According to r2SCAN, the indium tin sulfide In2SnS4 (P3m1, No. 156) has a mean atomic volume of 26 Å^3/atom. At the PBEsol level, IrBe2 intermetallic (Cmcm, No. 63) (compare: elements) shows a band gap calculated with the PBEsol functional of 0.00 eV. At the r2SCAN level, LiCr(CO3)2 (R-3, No. 148) shows an E_form of -1.9 eV per atom. According to r2SCAN+rVV10, NaLiB3O (I4/mmm, No. 139) has a theoretical density of 2.36 g/cm3 and a cohesive energy of the solid of 5.04 eV per atom.